{"compound": "Al2TeO6", "space_group": "P-31m", "method": "DFT-HSE06", "theoretical Eg (direct) [eV]": 3.60}